Q: What does r2SCAN+rVV10 give for the (100) surface of non-polar orthorhombic (Pbcn) ZrO2 (with water at a chemical potential of -1.5 eV from a free molecule's energy at 0 K, lowest termination found) (remark: this method missed its lab check; the Pbcn crystal isn't quite a minimum)?
A: The surface energy is 1.51 J/m².

Task: estimate the r2SCAN+rVV10 result for the (011) surface of polar orthorhombic (Pca21) Hf0.5Zr0.5O2 (polar axis c, with water at a chemical potential of -1.0 eV from a free molecule's energy at 0 K, lowest termination found, mean of both sides, with H⁺ taken off on the polarization's positive face and H⁺ added on its negative one) (remark: this method missed its lab check).
Answer: surface energy 1.19 J/m²

Q: What does r2SCAN+rVV10 give for the (112) surface of tetragonal (P42/nmc) HfO2 (indexed on the primitive cell, with water at a chemical potential of -1.0 eV from a free molecule's energy at 0 K, lowest termination found) (remark: this method missed its lab check)?
A: The surface energy is 1.19 J/m².

Q: What does r2SCAN+rVV10 give for the (001) surface of α-PbO2-type (Pbcn) TiO2 (bare, lowest termination found) (remark: not checked against measurements)?
A: The surface energy is 1.55 J/m².

Task: estimate the r2SCAN+rVV10 result for the (11-20) surface of wurtzite (P63mc) AlN (with water at a chemical potential of -1.5 eV from a free molecule's energy at 0 K, lowest termination found) (remark: this method missed its lab check).
Answer: surface energy 0.28 J/m²